Eu2GdUO6 (Fm-3m, cubic) | r2SCAN+U | Eu magnetic moment 6.93 μB | Gd magnetic moment 6.80 μB | U magnetic moment 0.88 μB | O magnetic moment -0.05 μB